Computed values

SrBi2F11 (space group Ibam) was studied in r²SCAN, where its unscreened plasma energy of free electrons equals 1.47 eV, its least unscreened plasma energy over polarisations equals 0.23 eV, its lowest plasmon equals 1.40 eV, its interband onset equals 0.67 eV, its width of clear window above plasmon equals 3.83 eV and its sunlight absorbed by an opaque piece equals 86 %.

Sr4NiAu (space group C2/c) was studied in r²SCAN, where its calculated band gap equals 0.00 eV.

Within r²SCAN, tetragonal Ca2InSn (space group P4/mmm) is found to have a colour CIELAB (L*) of 84, a colour CIELAB (a*) of 1, a colour CIELAB (b*) of 17 and a colour CIELAB (C*) of 17.

Within r²SCAN, monoclinic AgCrTiS4 (space group Cm) is found to have an electrons per atom (filled shells, S 3p) of 4.7 and a band centre from the valence band top (filled shells, S 3p) of -3.13 eV.

monoclinic Er2Co3Ge5 (space group C2/c) was studied in r²SCAN, where its states at the Fermi level equals 0.40 per eV per atom.

cubic TiMnCoSn (space group F-43m) was studied in r²SCAN, where its magnetic moment equals 0.99 μB per atom.

orthorhombic BaRh2Zn3 (space group Cmcm) was studied in r²SCAN, where its interband ε2 (0.5 eV) equals 60, its interband ε2 (0.75 eV) equals 47, its interband ε2 (1 eV) equals 44, its interband ε2 (1.25 eV) equals 31, its interband ε2 (1.5 eV) equals 27 and its interband ε2 (2 eV) equals 16.

The 121Sb Mössbauer spectrum of Ti6AlSb2 (space group P-62m) was studied in r²SCAN, where its isomer shift against InSb (Sb) equals 2.17 mm/s, its quadrupole coupling (Sb) equals -2.20 mm/s, its field gradient Vzz (Sb) equals 5.02 ×10²¹ V/m² and its field gradient's asymmetry (Sb) equals 0.00.